| compound | case | theory | remark | Si 2p core-level shift relative to the same atom in the defect-free structure [eV] | initial-state Si 2p binding energy shift relative to the same atom in the defect-free structure [eV] | final-state contribution to the Si 2p core-level shift relative to the same atom without the defect [eV] |
|---|---|---|---|---|---|---|
| SiO2/Si(001) structure after nitridation | Si atom (bonded to 3 Si at 2.34 to 2.37 Å; 0.0 Å from the defect's centre; 0.3 Å into the Si from the interface) at a Si dangling bond (backed by three Si, a model of the Pb1 centre) (charge -1; 0.3 Å into the Si from the interface) in a stack | PBEsol ΔSCF on HSE06 geometries | atoms' shifts narrowly missed their lab check; one small model of the interface; the frozen core made Si's shifts 12% too large in test molecules | -1.44 | -1.18 | -0.26 |